Simulation summary

HSE06 gives Ni on the Si site (Ni_Si) in 3C-SiC (space group F-43m) (3C polytype, charge 0, spin 1, about Cs symmetry, nucleus: C with 3 Si at 1.88 to 1.90 Å and 1 Ni at 1.96 Å, 1.96 Å from the atom with the most spin) an isotropic ¹³C hyperfine coupling a of -8.09 MHz, an axial ¹³C hyperfine coupling b (A∥ = a + 2b) of -8.65 MHz, a net spin on the atom (in its Voronoi cell) of -0.146 electrons, a net s spin on the atom (in its PAW sphere) of -0.005 electrons and a net p spin on the atom (in its PAW sphere) of -0.086 electrons.